Simulation summary

[PBEsol] α-cristobalite SiO₂(101) surface with 4.9 single silanol groups per nm², band of the O-H stretch of weakly hydrogen-bonded OH bonded to Si (the lower in wavenumber of 2 such; one mode per cell) at the reacting site after the step O-H* + MoCl5 → O-MoCl4* + HCl, cell area 1.6 nm² (remark: not checked against measurements; the product may have lower forms): IR intensity per cell with the field normal to the surface = 220 km/mol